Simulation summary

Q: What does HSE06 give for ZnPb3Te4 [P-43m] (remark: doubtful: the cell and its end members may not have kept one structure)?
A: The ΔH$_{mix}$ relative to ZnTe (F$\bar{4}$3m) and PbTe (F$\bar{4}$3m) is 51.32 meV per atom.